rutile TiO2 (P42/mnm), F on O's site, charge 0, spin 1/2, about Cs symmetry, nucleus: Ti with 6 O at 1.91 to 2.03 Å, 3.54 Å from the atom with the most spin | HSE06 (remark: hardly checked against measurements for such a metal; much of the isotropic part may be the PAW potential's error; the orbital term is left out, and may be large) | ⁴⁷Ti isotropic hyperfine coupling constant -3.27 MHz
4H-SiC (P63mc), Ti on Si's site, 4H polytype, charge -1, spin 1/2, on the quasi-cubic site of Si, about C1 symmetry, nucleus: Ti with 4 C at 2.02 to 2.12 Å, part of the defect and with the most spin | DD-PBE0 on HSE06 geometries (remark: transition-metal guests' couplings missed their lab check; not fully relaxed; sensitive to the k-mesh; much of the isotropic part may be the PAW potential's error; the orbital term is left out, and may be large) | ⁴⁷Ti isotropic hyperfine coupling constant 24.9 MHz
tetragonal SrTiO3 (I4/mcm), Mg on Ti's site, charge -1, spin 1/2, about C1 symmetry, nucleus: Ti with 6 O at 1.87 to 2.08 Å, 1.95 Å from the atom with the most spin | HSE06 (remark: this charge is never the stable one; some of the distortion may be the host's own) | ⁴⁷Ti isotropic hyperfine coupling constant 4.62 MHz | axial component of the ⁴⁷Ti hyperfine tensor, (A∥ − a_iso)/2 -0.26 MHz | ⁴⁷Ti QCC 22.3 MHz | η 0.64 | spin-up minus spin-down electron count in the atom's Voronoi cell -0.039 electrons | l = 0 projected spin population in the atom's PAW sphere -0.002 electrons
ordered Hf0.5Zr0.5O2 (Pc), Ti_Hf, polar orthorhombic phase, Hf and Zr in alternate (001) planes, charge -2, spin 1, about C1 symmetry, nucleus: Ti with 7 O at 2.15 to 2.41 Å, part of the defect and with the most spin | HSE06 (remark: transition-metal guests' couplings missed their lab check; much of the isotropic part may be the PAW potential's error; the orbital term is left out, and may be large) | ⁴⁷Ti isotropic hyperfine coupling constant 41.3 MHz
β-Si3N4 (P63/m), interstitial Ti, charge +1, spin 3/2, about S6 symmetry, nucleus: Ti with 6 N at 2.43 Å, part of the defect and with the most spin | HSE06 (remark: transition-metal guests' couplings missed their lab check; much of the isotropic part may be the PAW potential's error; the orbital term is left out, and may be large) | ⁴⁷Ti isotropic hyperfine coupling constant 7.01 MHz